Crystal; Space group; Functional; Remark; Result
monoclinic SrAl4O7(001) on top of tetragonal CdZnTe2(112) [zincblende (110)], coincidence cell 2; -; r2SCAN+rVV10; -; "separation work 0.733 J/m²; shortest interatomic distance across the interface 1.96 Å; interfacial dipole -0.437 eV"
tetragonal Ni3P(101) on top of monoclinic Nb2O5(001); -; r2SCAN+rVV10; this method failed a lab check: work of separation; separation work 1.00 J/m²
CrB-type TaB(010) on top of tetragonal AgYTe2(001); -; r2SCAN+rVV10; this method failed a lab check: work of separation; separation work 2.25 J/m²
tetragonal TlLaF4; P4/mmm; r2SCAN meta-GGA; -; "calculated density 6.30 g/cc; energy relative to competing phases 40 meV atom⁻¹; cohesion energy 5.18 eV per atom"
fcc Cu(110) on top of orthorhombic GaO2H(100); -; r2SCAN+rVV10; this method failed a lab check: work of separation; separation work 0.735 J/m²
R-3 CaSnF6(01-12) on Pnma SrZnO2(001); -; r2SCAN+rVV10; -; "separation work 1.25 J/m²; shortest interatomic distance across the interface 2.27 Å; interfacial dipole 0.616 eV"
Cc Cu2GeSe3(010) on P21/c Ba2TiO4(10-1); -; r2SCAN+rVV10; -; "separation work 1.07 J/m²; shortest interatomic distance across the interface 1.79 Å; interfacial dipole 2.97 eV"
rhombohedral MgTiO3(01-12) on top of stannite Cu2CdSnTe4(101); -; r2SCAN+rVV10; -; "separation work 0.567 J/m²; shortest interatomic distance across the interface 2.14 Å; interfacial dipole -1.04 eV"
cubic AuZn(110)/orthorhombic ZnSiN2(010); -; r2SCAN+rVV10 with HSE06 band edges; this method failed a lab check: a barrier's change between two metals on one substrate; "n-type Schottky barrier height 2.55 eV; p-type Schottky barrier height 2.33 eV"
IrO2(110)–single-layer InSe interface; -; r2SCAN+rVV10 with HSE06 band edges; this method failed a lab check: a barrier's change between two contacts, against spectra; "n-type Schottky barrier height 0.921 eV; p-type Schottky barrier height 1.49 eV"
cubic NaF(100) on top of rhombohedral BaSiF6(10-10); -; r2SCAN+rVV10; -; "separation work 0.327 J/m²; shortest interatomic distance across the interface 2.20 Å; interfacial dipole -1.15 eV"
CaFI/Bi2Se3 vdW heterojunction; -; r2SCAN+rVV10; -; "adhesion energy 10.9 meV/Å²; d_int 3.62 Å; interfacial dipole -0.0588 eV"
CdPSe3 on GeI2; -; r2SCAN+rVV10 with HSE06 band edges; -; electron barrier from GeI2 into CdPSe3 -0.269 eV
MgAl2Se4/ZrSe3 vdW heterojunction; -; HSE06 with r2SCAN's spin-orbit shift; -; "calculated band gap of ZrSe3 1.22 eV; calculated band gap of MgAl2Se4 2.10 eV"
hexagonal BN(0001)/trigonal La2O3(0001) stack, coincidence cell 2; -; r2SCAN+rVV10 with HSE06 band edges; -; "hole barrier from BN into La2O3 -0.0290 eV; electron barrier from La2O3 into BN 0.214 eV"
P-3m1 BaMg2P2(0001) on Pcca BiGaO3(001); -; r2SCAN+rVV10 with HSE06 band edges; -; "hole barrier from BaMg2P2 into BiGaO3 1.97 eV; electron barrier from BiGaO3 into BaMg2P2 0.784 eV"
F-43m ZnSe(110) on Cmcm Al2TiO5(010); -; r2SCAN+rVV10 with HSE06 band edges; -; "hole barrier from ZnSe into Al2TiO5 2.60 eV; electron barrier from Al2TiO5 into ZnSe 0.220 eV"
TiSi2(010) (Cmcm)/rhombohedral Ga2O3(0001); -; r2SCAN+rVV10 with HSE06 band edges; this method failed a lab check: a barrier's change between two metals on one substrate; "n-type Schottky barrier height 0.639 eV; p-type Schottky barrier height 4.00 eV"
cubic LaPd3(100)/trigonal Te(10-10); -; r2SCAN+rVV10 with HSE06 band edges; this method failed a lab check: a barrier's change between two metals on one substrate; "n-type Schottky barrier height 0.379 eV; p-type Schottky barrier height 0.0326 eV"
interface between Hf0.5Ta0.5O1.93N0.21 and 4H-SiC; -; r2SCAN with hybrid band edges; a learned potential made the glass; hole barrier from 4H-SiC into Hf0.5Ta0.5O1.93N0.21 1.37 eV
cubic CdS(110) on top of α-Ge3N4(10-10); -; r2SCAN+rVV10; -; "separation work 1.27 J/m²; shortest interatomic distance across the interface 2.16 Å; interfacial dipole 0.293 eV"
WSeS/WSSe vdW heterojunction; -; r2SCAN+rVV10; -; "adhesion energy 17.8 meV/Å²; d_int 3.51 Å; interfacial dipole 0.0502 eV"
monoclinic Cu2GeS3(010) on top of hexagonal CrSi2(10-10); -; r2SCAN+rVV10; -; shortest interatomic distance across the interface 2.16 Å
wolframite InNbO4(010)/rhombohedral Bi2Se3(0001) stack; -; r2SCAN+rVV10 with HSE06 band edges; -; "hole barrier from InNbO4 into Bi2Se3 -2.12 eV; electron barrier from Bi2Se3 into InNbO4 2.53 eV"
Lu/HfO2 stack; -; r2SCAN meta-GGA; "a learned potential made the glass; this method failed a lab check: effective work function on HfO₂"; effective work function 3.35 eV
FeSi-type TcSi; -; r2SCAN meta-GGA; -; volume 13.3 A^3/atom
PbBi2Te4 on Bi2Se3; -; r2SCAN+rVV10 with HSE06 band edges; this method failed a lab check: barrier for holes; hole barrier from Bi2Se3 into PbBi2Te4 -0.690 eV
cubic PbS(111)/orthorhombic K2Se3(110) stack; -; r2SCAN+rVV10 with HSE06 band edges; -; "hole barrier from PbS into K2Se3 0.686 eV; electron barrier from K2Se3 into PbS -0.354 eV"
cubic PdCu3(110)/hexagonal GaN(11-20); -; r2SCAN+rVV10 with HSE06 band edges; this method failed a lab check: a barrier's change between two metals on one substrate; "n-type Schottky barrier height 1.22 eV; p-type Schottky barrier height 1.98 eV"
cubic LaAlO3(110)/monoclinic Cu2SnS3(010) stack; -; r2SCAN+rVV10 with HSE06 band edges; -; "hole barrier from LaAlO3 into Cu2SnS3 -2.97 eV; electron barrier from Cu2SnS3 into LaAlO3 1.29 eV"
orthorhombic CdBeS2; Pna21; r2SCAN meta-GGA; -; B_0 76 GPa
cubic SrSe(100)/cubic InSb(110) stack; -; r2SCAN+rVV10 with HSE06 band edges; -; "hole barrier from SrSe into InSb -1.42 eV; electron barrier from InSb into SrSe 1.43 eV"